hexagonal Hf$_5$Sn$_3$ [#193] by DFT-r2SCAN => total magnetic moment per atom 0.0 μB/atom
monoclinic Cr$_8$Ni$_3$Al [#12] by DFT-r2SCAN => volume per atom 12 A^3/atom
trigonal Na$_3$Ge$_3$SbSi$_2$O$_{14}$(10-12) [#150] by DFT-r2SCAN => surface formation energy 1.2 J/m²
monoclinic KBiTeS [#11] by r2SCAN+rVV10 => total magnetic moment per atom 0.0 μB/atom
cotunnite HfO2 [Pnma] by DFT-r2SCAN => ρ 11.76 g cm⁻³, ΔE vs. competing phases 116 meV atom⁻¹, cohesive energy 7.70 eV atom⁻¹ [lab value: HfO2 (monoclinic, P21/c): cohesive energy 7.6959 eV per atom (0 K); HfO2 (phase not stated): density 10.2 g/cm³]
Ti4AlC3 [P63/mmc] by DFT-r2SCAN => bulk modulus B 183 GPa
monoclinic LiSm$_2$SbO$_6$ [#14] by DFT-r2SCAN => bulk modulus B 118 GPa
tetragonal RePt$_4$ [#87] by DFT-r2SCAN => ρ 21.40 g cm⁻³, ΔE vs. competing phases 5 meV atom⁻¹, cohesive energy 6.11 eV atom⁻¹, electronic density of states at the Fermi level N(E$_F$) 0.60 per eV per atom
GaAl2Se3 [P-3c1] by r2SCAN+D4 => bulk modulus B 29 GPa
monoclinic KNaLa$_2$V$_2$O$_8$ [#11] by DFT-HSE06 => calculated minimum vertical gap between the valence and conduction bands 2.52 eV
Hf3SnSi4O16 [P-4m2] by DFT-r2SCAN => ρ 6.59 g cm⁻³, cohesive energy 6.77 eV atom⁻¹
Ba2(PO4)I [I4/mcm], (112) surface by band alignment in G0W0 (on r2SCAN's bands) (remark: the crystal distorts in a learned potential) => ionisation potential of the most stable crystal face from one-shot GW 7.77 eV, EA (G0W0, most stable surface) 2.10 eV
hexagonal Hf$_2$S [#194] by DFT-r2SCAN => bulk modulus B 140 GPa
rhombohedral ZnBr$_2$ [#166] by r2SCAN+rVV10 => total magnetic moment per atom 0.0 μB/atom
tetragonal Be$_4$P$_2$BrCl [#121] by r2SCAN+rVV10 => total magnetic moment per atom 0.0 μB/atom
beta-NaFeO2-type CdGeN$_2$ by DFT-r2SCAN => ρ 6.74 g cm⁻³, cohesive energy 3.74 eV atom⁻¹